First-principles data

rhombohedral RbBiS2 in R-3m | PET-MAD-S 1.6 (machine-learned potential) | isotropic average of the lattice thermal conductivity tensor at 300 K: 1.354 W/mK | lattice thermal conductivity perpendicular to the c axis at 300 K: 1.479 W/mK | lattice thermal conductivity in the c direction at 300 K: 1.104 W/mK | mean phonon thermal conductivity κph at 300 K, excluding phonon-isotope scattering: 1.355 W/mK